First-principles data

We ran DFT (PBEsol) on a rutile TiO2 supercell (16 formula units) with 1 V substituting for Ti and 1 N for O (energetically most favorable arrangement found, stress-free monoclinic cell (Cm), referred to ideal rutile axes with a ≤ b) (remark: not checked against measurements; the cell is polar, so this may be a frozen ferroelectric's response; undoped rutile TiO2 comes out much too soft; includes local shifts around the defects) and found that its ionic contribution to the polarization based on formal charges is 17.6 μC cm⁻².